Task: estimate the LDA result for dihafnium silicide (No. 140).
Answer: density of states within about 0.2 eV of the Fermi level 0.423 states/eV per atom